[r2SCAN meta-GGA] SrCaGa2Sn2 (space group P63/mmc, #194): interband ε2 (0.5 eV) = 3.6, interband ε2 (0.75 eV) = 5.1, interband ε2 (1 eV) = 24, interband ε2 (1.25 eV) = 20, interband ε2 (1.5 eV) = 21, interband ε2 (2 eV) = 20
[r2SCAN meta-GGA] La2Rh4IrB4 (space group Fmmm, #69): absorption of a small sphere in water (400 to 700 nm) = 14 μm²/μm³, absorption of a small sphere in water (700 to 1350 nm) = 4.2 μm²/μm³
[r2SCAN meta-GGA] Cu2FeSnSe4 (copper iron tin selenide) (space group I-42m, #121): distance to the next valence band of its spin = 0.04 eV
[r2SCAN meta-GGA] Ca3Pd7P2 (space group Cmmm): elastic constant (C11) = 145 GPa, elastic constant (C12) = 100 GPa, elastic constant (C13) = 81.2 GPa, elastic constant (C22) = 161 GPa, elastic constant (C23) = 88.3 GPa, elastic constant (C33) = 127 GPa